DFT results

CaF$_{2}$ (calcium fluoride) (space group P$\bar{6}$2m, No. 189) by DFT-r2SCAN → static dielectric constant ε$_{0}$ 12.0 [lab value: CaF2 (phase not stated): static permittivity 6.8 (single crystal, 303 K, as-cleaved, frequency independent 10^2 to 10^7 Hz, capacitance bridge)]
B-tantalum pentoxide, (001) biaxial strain, ε = -1% by DFT-r2SCAN → static dielectric constant ε$_{0}$ 30.0 [lab value: unstrained Ta2O5 (phase not stated): static permittivity 25 (bulk material)]
ordered Cs$_{0.5}$K$_{0.5}$AgO$_{2}$ (space group C2, No. 5), (001) biaxial strain, ε = -3% by DFT-PBEsol → static dielectric constant ε$_{0}$ 6.9
K2Li4LaAcAs4 (space group No. 12) by DFT-r2SCAN → static dielectric constant ε$_{0}$ 18.2